First-principles data

| compound | symmetry | system | theory | result |
|---|---|---|---|---|
| Cu2 In2 O5 | #33 | - | r2SCAN+U | shear modulus G 59 GPa; Young modulus 157 GPa |
| Lu2 Mo1 O6 | #13 | - | r2SCAN+U | average volume per atom 11.9 Å³ per atom |
| B7 C13 Ca3 | #25 | - | DFT-r2SCAN | ΔE_f -0.24 eV/atom |
| Mg2BN2Cl | P63/mmc | temperature: 300 | DFT-HSE06 | HSE06 BTE lattice thermal conductivity κ_L in the best-conducting direction at 300 K 11.47 W/(m K); average lattice thermal conductivity without isotope scattering at 300 K from the Boltzmann transport equation using HSE06 9.88 W/(m K); 4-phonon scattering normalised by total scattering for heat-transporting modes at 300 K (phonon Boltzmann equation, HSE06 hybrid DFT) 24.5 %; phonon mean free path at 50% cumulative lattice thermal conductivity at 300 K (BTE, HSE06) 10.0 nm; lattice thermal conductivity κ_a at 300 K (Boltzmann transport, HSE06 hybrid functional) 11.47 W/(m K); lattice thermal conductivity along the b axis at 300 K from the Boltzmann transport equation with HSE06 11.47 W/(m K) |
| Al5 Nb1 | #167 | - | DFT-r2SCAN | volumetric mass density 3.93 g/cm3; energy relative to competing phases 57 meV/atom; cohesive energy per atom 4.33 eV/atom; DOS at E_F 0.21 per eV per atom |
| O4 Ru1 V1 | #65 | - | DFT-r2SCAN | ΔE_f -1.88 eV/atom |
| Pb5Cu2Se6 | P4mm | - | DFT-HSE06 | computed lowest direct bandgap 0.74 eV; volumetric mass density 7.66 g/cm3; energy relative to competing phases 34 meV/atom |
| B8 Ca3 Mg1 O16 | #4 | window: 770 1250 | DFT-r2SCAN | frequency of the strongest IR mode between 770 and 1250 cm⁻¹ 828 1/cm; I_IR of the most intense line in the range 770–1250 cm⁻¹ 2107 km/mol per formula unit; integrated infrared intensity per unit volume over the 770–1250 cm⁻¹ region 77.28 km/mol per Å³; intensity of the strongest IR band in the 770–1250 cm⁻¹ region relative to the total IR intensity at all frequencies 8 %; highest Γ-point phonon frequency without LO–TO splitting 1168 1/cm |